First-principles data

Crystal; Symmetry; Method; Hole effective mass (harmonic mean over directions) [m_0]; Voigt–Reuss–Hill shear modulus [GPa]; E_VRH [GPa]; Second-order elastic constant C11 [GPa]; Second-order elastic constant C12 [GPa]
ScSb2O4Cl; P4/mmm; DFT (PBEsol); 0.675; 52.31; 132.1; 207.9; 127.7